formula, system, method, remark, energy of the solute at its most stable segregation site minus that on a substitutional site in bulk IrAl [eV]
Ru substituting for Ir at the Σ3 (112)[1-10] symmetric tilt grain boundary in CsCl-type IrAl, one solute atom per 0.88 nm², RPBE, not checked against measurements, 0.17